Calculated properties

According to HSE06, a C-on-Zr substitution (C_Zr) in HfZrO4 (P2_1) (chemically ordered alloy) has a nearest-neighbour C–O distance, charge state -2 of 1.29 angstrom, a displacement of C from the lattice site in charge state -2 of 1.64 angstrom, a nearest-neighbour C–O distance, charge state -3 of 1.36 angstrom, a displacement of C from the lattice site in charge state -3 of 1.59 angstrom, a nearest-neighbour C–O distance, charge state -4 of 1.36 angstrom and a displacement of C from the lattice site in charge state -4 of 1.60 angstrom.